DFT results

formula	case	functional	remark	result
a-InGaZnO4 obtained at a quenching rate of 3 K ps⁻¹	O atom (bonded to 1 Ga and 2 Zn at 1.86 to 1.90 Å), quenched sample no. 4, free of defects	r²SCAN with semicore states	such values missed their lab check; a learned potential made the glass	electric quadrupole coupling constant C_Q of the O-17 nucleus 4.04 MHz
amorphous indium gallium zinc oxide with an atomic ratio of In:Ga:Zn = 3:1:1	O atom (bonded to 3 In and 1 Ga; to 2 In and 1 Ga without the defect; 2.35 Å from the defect) at interstitial H (charge -1; as H on metal; nearest metals Ga at 1.6 Å, Ga at 2.1 Å, Ga at 3.1 Å, In at 3.2 Å and In at 3.2 Å)	r²SCAN	such values missed their lab check; a learned potential made the glass; usually not the lowest form at this charge	electric quadrupole coupling constant C_Q of the O-17 nucleus -3.33 MHz; quadrupolar asymmetry 0.69
amorphous In-Ga-Zn oxide (In:Ga:Zn = 3:1:2)	O atom (bonded to 3 In and 1 Zn at 2.00 to 2.19 Å), defect-free, quenched sample 3	LAK on r²SCAN geometries	such values missed their lab check; a learned potential made the glass	electric quadrupole coupling constant C_Q of the O-17 nucleus -1.54 MHz
amorphous indium gallium zinc oxide with an atomic ratio of In:Ga:Zn = 1:4:1	O atom (bonded to 4 Ga; 3.23 Å from the defect) at an O vacancy (charge 0; the missing O was bonded to 3 Ga; nearest metals Ga at 1.5 Å, Ga at 1.7 Å, Ga at 2.3 Å, Ga at 3.1 Å and Zn at 3.1 Å)	HSE06 on r²SCAN geometries	such values missed their lab check; a learned potential made the glass	electric quadrupole coupling constant C_Q of the O-17 nucleus -3.19 MHz
amorphous In2O3	O atom (bonded to 3 In; 2.94 Å from the defect) at an O vacancy (charge 0; the missing O was bonded to 4 In; nearest metals In at 2.0 Å, In at 2.0 Å, In at 2.4 Å, In at 2.7 Å and In at 4.0 Å)	HSE06 on r²SCAN geometries	such values missed their lab check; a learned potential made the glass; it may ionize in a larger cell	electric quadrupole coupling constant C_Q of the O-17 nucleus 6.27 MHz
amorphous indium gallium zinc oxide with an atomic ratio of In:Ga:Zn = 2:1:1	O atom (bonded to 4 In; 3.12 Å from the defect) at an O vacancy (charge 0; the missing O was bonded to 2 In and 1 Ga; nearest metals In at 1.6 Å, In at 1.8 Å, In at 2.7 Å, Ga at 2.8 Å and Ga at 3.4 Å)	LAK on r²SCAN geometries	such values missed their lab check; a learned potential made the glass	electric quadrupole coupling constant C_Q of the O-17 nucleus 1.78 MHz
amorphous In-Ga-Zn oxide (In:Ga:Zn = 1:1:4)	O atom (bonded to 3 In and 1 Zn; to 2 In and 1 Zn without the defect; 3.36 Å from the defect) at interstitial H (charge -1; as H on metal; nearest metals Ga at 1.5 Å, In at 2.3 Å, Zn at 2.5 Å, Zn at 2.5 Å and Zn at 3.1 Å)	HSE06 on r²SCAN geometries	such values missed their lab check; a learned potential made the glass; usually not the lowest form at this charge; includes a lasting rearrangement of the glass	electric quadrupole coupling constant C_Q of the O-17 nucleus 2.30 MHz
amorphous indium gallium zinc oxide with an atomic ratio of In:Ga:Zn = 4:1:1	O atom (bonded to 2 In and 2 Zn; 2.65 Å from the defect) at an O vacancy holding two H (charge +2; as one H on metal and a hydroxyl; the missing O was bonded to 3 In and 1 Zn; nearest metals Zn at 1.9 Å, In at 2.1 Å, In at 2.2 Å, In at 2.4 Å and In at 3.6 Å)	LAK on r²SCAN geometries	such values missed their lab check; a learned potential made the glass	electric quadrupole coupling constant C_Q of the O-17 nucleus 2.28 MHz
amorphous indium gallium zinc oxide with an atomic ratio of In:Ga:Zn = 5:1:3	O atom (bonded to 3 In and 1 Zn; 2.98 Å from the defect) at an O vacancy holding one H (charge +1; as H on metal; the missing O was bonded to 2 In, 1 Ga and 1 Zn; nearest metals In at 2.0 Å, In at 2.2 Å, Zn at 2.5 Å, Ga at 2.8 Å and Zn at 3.6 Å)	HSE06 on r²SCAN geometries	such values missed their lab check; a learned potential made the glass; the structure isn't a minimum in HSE06; the sign means little, as η is near 1	electric quadrupole coupling constant C_Q of the O-17 nucleus -1.55 MHz
amorphous In-Zn-O with In:Zn = 1:1	O atom (bonded to 2 In and 2 Zn at 1.98 to 2.38 Å), quenched sample no. 3, free of defects	r²SCAN	such values missed their lab check; a learned potential made the glass	electric quadrupole coupling constant C_Q of the O-17 nucleus 1.70 MHz; quadrupolar asymmetry 0.26
amorphous In-Ga-Zn oxide (In:Ga:Zn = 1:2:1)	O atom (bonded to 2 Ga and 1 Zn; 3.43 Å from the defect) at interstitial H (charge -1; as a hydroxyl; nearest metals Zn at 2.4 Å, Ga at 2.5 Å, Zn at 2.6 Å, Ga at 2.7 Å and Zn at 2.7 Å)	LAK on r²SCAN geometries	such values missed their lab check; a learned potential made the glass; it may ionize in a larger cell; metals trap two of the electrons, and in HSE06 such forms are almost never as stable as charge +1	electric quadrupole coupling constant C_Q of the O-17 nucleus 4.37 MHz
amorphous In-Ga-O with In:Ga = 1:5	O atom (of a hydroxyl; neighbours Ga at 1.96 Å (which has 5 O), In at 2.15 Å (6 O); H at 0.995 Å; 1.0 Å from the defect) at interstitial H (charge +1; as a hydroxyl; nearest metals Ga at 2.4 Å, Ga at 2.5 Å, In at 2.5 Å, Ga at 2.8 Å and Ga at 2.9 Å)	LAK on r²SCAN geometries	such values missed their lab check; a learned potential made the glass	electric quadrupole coupling constant C_Q of the O-17 nucleus 5.37 MHz; quadrupolar asymmetry 0.86
amorphous In-Zn-O with In:Zn = 1:2	O atom (bonded to 2 In and 2 Zn; 3.85 Å from the defect) at an O vacancy holding one H (charge -1; as H on metal; the missing O was bonded to 1 In and 2 Zn; nearest metals Zn at 1.8 Å, Zn at 2.0 Å, In at 2.2 Å, In at 3.2 Å and Zn at 3.3 Å)	HSE06 on r²SCAN geometries	such values missed their lab check; a learned potential made the glass; it may ionize in a larger cell; metals trap two of the electrons, and in HSE06 such forms are almost never as stable as charge +1	electric quadrupole coupling constant C_Q of the O-17 nucleus -2.97 MHz
amorphous indium gallium zinc oxide with an atomic ratio of In:Ga:Zn = 2:1:2	O atom (bonded to 2 In, 1 Ga and 1 Zn at 1.86 to 2.20 Å), quenched sample no. 2, free of defects	r²SCAN	such values missed their lab check; a learned potential made the glass	electric quadrupole coupling constant C_Q of the O-17 nucleus -2.41 MHz; quadrupolar asymmetry 0.76
amorphous indium gallium zinc oxide with an atomic ratio of In:Ga:Zn = 4:2:3	O atom (bonded to 2 In and 2 Zn; 3.63 Å from the defect) at interstitial H (charge -1; as a hydroxyl; nearest metals Zn at 2.3 Å, Zn at 2.3 Å, Zn at 2.5 Å, In at 2.7 Å and In at 3.1 Å)	LAK on r²SCAN geometries	such values missed their lab check; a learned potential made the glass; it may ionize in a larger cell; metals trap two of the electrons, and in HSE06 such forms are almost never as stable as charge +1	electric quadrupole coupling constant C_Q of the O-17 nucleus -2.54 MHz
amorphous indium gallium zinc oxide with an atomic ratio of In:Ga:Zn = 1:3:2	O atom (bonded to 1 In, 1 Ga and 1 Zn; 3.79 Å from the defect) at interstitial H (charge -1; as a hydroxyl; nearest metals Ga at 2.4 Å, Zn at 2.6 Å, In at 3.0 Å, Ga at 3.1 Å and Zn at 3.3 Å)	r²SCAN	such values missed their lab check; a learned potential made the glass; metals trap two of the electrons, and in HSE06 such forms are almost never as stable as charge +1; includes a lasting rearrangement of the glass	electric quadrupole coupling constant C_Q of the O-17 nucleus 5.85 MHz; quadrupolar asymmetry 0.50